Computed values

Crystal; Case; Theory; Remark; Result
gaseous Ru(Me-amd)2(CO); name: carbonylbis(N,N'-dimethylacetamidinato)ruthenium; G0W0@ωB97X-D3(BJ)//ωB97X-D3(BJ); not checked against measurements; "BE of occupied level 19 (levels counted from the highest, degeneracies grouped) 16.0 eV; BE of occupied level 20 (levels counted from the highest, degeneracies grouped) 16.1 eV; BE of occupied level 21 (levels counted from the highest, degeneracies grouped) 17.1 eV; BE of occupied level 22 (levels counted from the highest, degeneracies grouped) 17.5 eV; BE of occupied level 23 (levels counted from the highest, degeneracies grouped) 20.9 eV; BE of occupied level 24 (levels counted from the highest, degeneracies grouped) 22.7 eV"
gaseous NiPr2; name: diisopropylaminyl radical; G0W0@ωB97X-D3(BJ)//ωB97X-D3(BJ); not checked against measurements; "BE of occupied level 19 (levels counted from the highest, degeneracies grouped) 25.1 eV; BE of occupied level 20 (levels counted from the highest, degeneracies grouped) 27.5 eV; BE of occupied level 21 (levels counted from the highest, degeneracies grouped) 28.2 eV"
gaseous Si(CH2Ph)F3; name: (benzyl)trifluorosilane; G0W0@ωB97X-D3(BJ)//ωB97X-D3(BJ); -; "BE of occupied level 19 (levels counted from the highest, degeneracies grouped) 19.7 eV; BE of occupied level 20 (levels counted from the highest, degeneracies grouped) 20.0 eV"
gaseous Hf(EtCp)(NMe2)3; name: tris(dimethylamido)(ethylcyclopentadienyl)hafnium; G0W0@ωB97X-D3(BJ)//ωB97X-D3(BJ); not checked against measurements; "BE of occupied level 19 (levels counted from the highest, degeneracies grouped) 17.6 eV; BE of occupied level 20 (levels counted from the highest, degeneracies grouped) 18.0 eV; BE of occupied level 21 (levels counted from the highest, degeneracies grouped) 19.4 eV; BE of occupied level 22 (levels counted from the highest, degeneracies grouped) 20.3 eV; BE of occupied level 23 (levels counted from the highest, degeneracies grouped) 22.3 eV; BE of occupied level 24 (levels counted from the highest, degeneracies grouped) 24.5 eV"
gaseous VCl3(NiPr2); name: trichloro(diisopropylamido)vanadium; G0W0@ωB97X-D3(BJ)//ωB97X-D3(BJ); not checked against measurements; "BE of occupied level 19 (levels counted from the highest, degeneracies grouped) 14.0 eV; BE of occupied level 20 (levels counted from the highest, degeneracies grouped) 14.3 eV; BE of occupied level 21 (levels counted from the highest, degeneracies grouped) 14.8 eV; BE of occupied level 22 (levels counted from the highest, degeneracies grouped) 15.1 eV; BE of occupied level 23 (levels counted from the highest, degeneracies grouped) 15.6 eV; BE of occupied level 24 (levels counted from the highest, degeneracies grouped) 15.6 eV"
gaseous Si(SiMe3)F2; name: difluoro(trimethylsilyl)silicon; G0W0@ωB97X-D3(BJ)//ωB97X-D3(BJ); not checked against measurements; "BE of occupied level 19 (levels counted from the highest, degeneracies grouped) 16.9 eV; BE of occupied level 20 (levels counted from the highest, degeneracies grouped) 18.8 eV; BE of occupied level 21 (levels counted from the highest, degeneracies grouped) 22.4 eV; BE of occupied level 22 (levels counted from the highest, degeneracies grouped) 23.4 eV; BE of occupied level 23 (levels counted from the highest, degeneracies grouped) 36.8 eV"